Simulation summary

| formula | symmetry | method | remark | result |
|---|---|---|---|---|
| orthorhombic V₂IrSi | Immm | DFT (r2SCAN) | - | calculated bandgap 0.00 eV |
| calcium ferrite-type magnesium aluminate | Pnma | r²SCAN+SOC | - | Eg (r2SCAN+SOC) 6.24 eV |
| orthorhombic ZrAgGaAl | Pmmm | DFT (r2SCAN) | - | unscreened Drude plasma frequency ħω_p 4.92 eV; lowest principal unscreened plasma frequency 4.38 eV; position of the lowest plasmon resonance 14.52 eV; solar absorptivity of the opaque material 46 %; T_vis of a 10 nm film 24 %; spectral width of the hyperbolic regime 0.00 eV |
| orthorhombic Fe₄AlGe | Pmc2₁ | DFT (r2SCAN) | metallic, and in good metals electrons carry most of the heat | Pugh's ratio B/G 2.25; vl 5.75 km s⁻¹; transverse acoustic velocity 3.04 km s⁻¹; Debye velocity 3.40 km s⁻¹; Debye temp. 437 K; glass limit of κ_lat 1.2 W m⁻¹ K⁻¹ |
| orthorhombic KCuNpS₃ | Cmcm | hybrid DFT (HSE06) | - | calculated minimum direct band gap 2.00 eV |
| triclinic LiVH₄P₄O₁₄ | P1̄ | r²SCAN+U+rVV10 | - | H–O nearest-neighbor distance 1.00 angstrom; P–O nearest-neighbor distance 1.49 angstrom; V–O nearest-neighbor distance 1.95 angstrom; Li–O nearest-neighbor distance 2.07 angstrom |
| C13H6HgN4OS2 | C2/c | r²SCAN+rVV10 | - | E above hull 303 meV/atom; cohesive energy Ec 5.23 eV atom⁻¹; density ρ 2.47 g/cm³; formation energy with SOC 0.070 eV atom⁻¹ |
| Cu2CrTi3S8 | R-3m | DFT (r2SCAN) | - | copper electric field gradient (Vzz) 1.01 ×10²¹ V/m²; ηQ(Cu) 0.00; Cu quadrupolar coupling constant CQ (absolute value) 5.37 MHz; frequency of the uppermost Cu NQR line 2.69 MHz; chromium electric field gradient (Vzz) 1.26 ×10²¹ V/m²; ηQ(Cr) 0.00 |